Computed values

(110)-oriented tetragonal ordered Zr0.5Ti0.5N surface (space group P4/mmm, #123), d_slab = 6.7 Å by GGA-PBEsol → density of states within about 0.2 eV of the Fermi energy 0.445 states/eV per atom
(100)-oriented orthorhombic LiIr3 surface (space group Imm2, #44), d_slab = 5.3 Å by GGA-PBEsol → density of states within about 0.2 eV of the Fermi energy 0.980 states/eV per atom
(001)-oriented monoclinic TiSiGe surface (space group P2/c, #13), d_slab = 9.0 Å by r²SCAN → density of states within about 0.2 eV of the Fermi energy 0.513 states/eV per atom
Zr2Si3Ge (space group C2) by GGA-PBE → density of states within about 0.2 eV of the Fermi energy 0.343 states/eV per atom